LDA run on K2BaTa2O7 (I4/mmm) finished: mean electronic dielectric constant ε∞ = 4.329, zero-frequency electronic refractive index (directional average) = 2.080, Δn (ne − no) = -0.172
r²SCAN+D4 run on Ga2Te5 (I4/m, No. 87), uniaxially strained by +2.4% along [001] finished: mean electronic dielectric constant ε∞ = 12.03, zero-frequency electronic refractive index (directional average) = 3.468
AK13 run on CdCaF4 (I4_1/amd, No. 141) finished: mean electronic dielectric constant ε∞ = 2.221, zero-frequency electronic refractive index (directional average) = 1.490, Δn (ne − no) = 0.001
r²SCAN+D3(BJ) run on Sc2B2O4SeS (Cm, No. 8) finished: mean electronic dielectric constant ε∞ = 4.628, zero-frequency electronic refractive index (directional average) = 2.151
GGA-PBEsol run on SnRb2Cl2I4 (C2/m, No. 12) (remark: doubtful) finished: mean electronic dielectric constant ε∞ = 4.158, zero-frequency electronic refractive index (directional average) = 2.039
r²SCAN+D3(BJ)-ATM run on Mg3CdS3Se (R3m, No. 160) finished: mean electronic dielectric constant ε∞ = 4.261, zero-frequency electronic refractive index (directional average) = 2.064, Δn (ne − no) = -0.011
r²SCAN+D3(BJ)-ATM run on In2MgGeO6 (R3, No. 146) finished: mean electronic dielectric constant ε∞ = 3.965, zero-frequency electronic refractive index (directional average) = 1.991, Δn (ne − no) = -0.055
r²SCAN+D3(BJ) run on GaInS2Te (Cc, No. 9) finished: mean electronic dielectric constant ε∞ = 6.336, zero-frequency electronic refractive index (directional average) = 2.517
r²SCAN+D4 run on CdLiRbS2 (I-4m2, No. 119) finished: mean electronic dielectric constant ε∞ = 4.094, zero-frequency electronic refractive index (directional average) = 2.023, Δn (ne − no) = -0.152
r²SCAN+D3(BJ) run on cubic TiSrO3 (Pm-3m, No. 221) finished: mean electronic dielectric constant ε∞ = 5.625, zero-frequency electronic refractive index (directional average) = 2.372, Δn (ne − no) = 0.000; vs experimental value: electronic permittivity 6.2 (from n squared), refractive index 2.38 (cubic, at 656.3 nm); TiSrO3 (phase not stated): size of the birefringence 0.001 (single crystal, 99% 18O-substituted, ferroelectric, approximate low-temperature maximum, zero field, rotating analyzer)
LDA run on MgKPCl6 (P312, No. 149), biaxially strained by +3.6% in the (10-10) plane finished: mean electronic dielectric constant ε∞ = 3.164, zero-frequency electronic refractive index (directional average) = 1.779
GGA-PBEsol run on Pt2Ti2GeSi (R3m, No. 160) (remark: doubtful) finished: mean electronic dielectric constant ε∞ = 18.56, zero-frequency electronic refractive index (directional average) = 4.308
r²SCAN run on LiBC4As4 (P-43m, No. 215) finished: mean electronic dielectric constant ε∞ = 3.240, zero-frequency electronic refractive index (directional average) = 1.800, Δn (ne − no) = 0.000
GGA-PBEsol run on ZnAuCsTe2 (Cmme, No. 67) finished: mean electronic dielectric constant ε∞ = 6.992, zero-frequency electronic refractive index (directional average) = 2.644
GGA-PBEsol run on AlGa4P4As (Imm2, No. 44), biaxially strained by +1.6% in the (010) plane (remark: doubtful) finished: mean electronic dielectric constant ε∞ = 10.83, zero-frequency electronic refractive index (directional average) = 3.291
r²SCAN+D4 run on GaCsSe2 (C2/c, No. 15) finished: mean electronic dielectric constant ε∞ = 4.088, zero-frequency electronic refractive index (directional average) = 2.022
r²SCAN run on Ag4FrBr5 (Immm, No. 71) (remark: doubtful) finished: mean electronic dielectric constant ε∞ = 4.282, zero-frequency electronic refractive index (directional average) = 2.069
GGA-PBEsol run on KClF2 (R-3m, No. 166) finished: mean electronic dielectric constant ε∞ = 2.080, zero-frequency electronic refractive index (directional average) = 1.442, Δn (ne − no) = 0.262
r²SCAN+D3(BJ) run on AcRbSeTe (R3m, No. 160) finished: mean electronic dielectric constant ε∞ = 4.776, zero-frequency electronic refractive index (directional average) = 2.185, Δn (ne − no) = -0.254
GGA-PBEsol run on Na2CaSnSTe3 (Cm), +2% biaxial strain in the (100) plane (remark: doubtful) finished: mean electronic dielectric constant ε∞ = 5.161, zero-frequency electronic refractive index (directional average) = 2.272
GGA-PBEsol run on CaTl2GeS4 (I-42m, No. 121) (remark: doubtful) finished: mean electronic dielectric constant ε∞ = 7.864, zero-frequency electronic refractive index (directional average) = 2.804
GGA-PBEsol run on InSc2YN4 (Cmmm, No. 65) (remark: doubtful) finished: mean electronic dielectric constant ε∞ = 10.34, zero-frequency electronic refractive index (directional average) = 3.216
GGA-PBEsol run on Pb5GeTe6 (C2/m, No. 12) (remark: doubtful) finished: mean electronic dielectric constant ε∞ = 34.63, zero-frequency electronic refractive index (directional average) = 5.885
GGA-PBEsol run on Be2Cd3S4Se (R3m, No. 160) (remark: doubtful) finished: mean electronic dielectric constant ε∞ = 6.523, zero-frequency electronic refractive index (directional average) = 2.554
GGA-PBEsol run on SiC3O8 (C2, No. 5) finished: mean electronic dielectric constant ε∞ = 2.719, zero-frequency electronic refractive index (directional average) = 1.649
r²SCAN run on NaAgNb6O16 (C2) finished: mean electronic dielectric constant ε∞ = 5.405, zero-frequency electronic refractive index (directional average) = 2.325
GGA-PBEsol run on Mg2Ca4Te5S (C2/m, No. 12) finished: mean electronic dielectric constant ε∞ = 7.144, zero-frequency electronic refractive index (directional average) = 2.673
GGA-PBEsol run on CaCAs2 (R-3m, No. 166) (remark: doubtful) finished: mean electronic dielectric constant ε∞ = 11.26, zero-frequency electronic refractive index (directional average) = 3.355
GGA-PBEsol run on Mg2Ca2Se3S (Amm2, No. 38) finished: mean electronic dielectric constant ε∞ = 5.513, zero-frequency electronic refractive index (directional average) = 2.348
GGA-PBEsol run on PbTlTeCl (R3m, No. 160) (remark: doubtful) finished: mean electronic dielectric constant ε∞ = 9.871, zero-frequency electronic refractive index (directional average) = 3.142
GGA-PBEsol run on LiNbO3-type SnZnO3 (R3c, No. 161), under uniaxial strain of +4.5% in the [1-100] direction, other dimensions fixed (remark: doubtful) finished: mean electronic dielectric constant ε∞ = 5.296, zero-frequency electronic refractive index (directional average) = 2.301
GGA-PBEsol run on CdGaAlSSe3 (P1) finished: mean electronic dielectric constant ε∞ = 6.673, zero-frequency electronic refractive index (directional average) = 2.583